Simulation summary

[HSE06] HfPd12In3 (No. 123), Li_Pd defect (site 2 of 5), 1 out of 24: density of states within about 0.4 eV of the Fermi level = 0.293 states/eV per atom
[r²SCAN] Sr2N2I (C2/c), P substituting for N, 1 in 12: substitution energy = 0.0 eV
[HISS] Sr3Pd2Ge4 (110) (No. 12), 7.8 Å slab: work function = 3.4 eV
[PBEsol] Ti8C4O3 (C2/m), Ge substituting for C (site 3 of 3), 1 in 8: density of states within about 0.4 eV of the Fermi level = 0.444 states/eV per atom
[r2SCAN+SOC] Mg4HfAg5 (P4/mmm), (101) surface, 12.5 Å film (remark: doubtful: it includes the strain energy of another functional's geometry): surface energy = 1.2 J/m2
[r2SCAN+SOC] Ir2Si (100) (No. 62), 10.5 Å slab (remark: doubtful: it includes the strain energy of another functional's geometry): surface energy = 2.5 J/m2
[r²SCAN] TiNbC (11-20) (No. 160), 6.2 Å slab: work function = 3.2 eV
[LDA] Rb2CuAuBr6 (No. 139) (remark: doubtful: it includes the strain energy of another functional's geometry): formation energy = -1.1 eV/atom
[PBEsol+SOC] pyrite-type GeN2 (Pa-3), Cl substituting for Ge, 1 in 8 (remark: doubtful: the moment doesn't fit the electron count, so bands are partly filled on this k-mesh): net spin moment of the cell = 0.784 μB, largest spin moment on one atom = 0.244 μB, largest orbital moment on one atom, in size = 0.016 μB
[PBEsol] ordered Cd0.5Hg0.25Zn0.25S (No. 25), Hg_Zn^× defect, 32-atom cell, μi = μi(pure element): formation energy = 1.2 eV
[HISS] nickelous chloride (No. 186), two-dimensional crystal, 2 ML: net magnetic moment = 0.7 μB/atom
[GW (G0W0@PBEsol)] ordered Sn1.5Ge1.5N4 (No. 44): computed band gap = 1.6 eV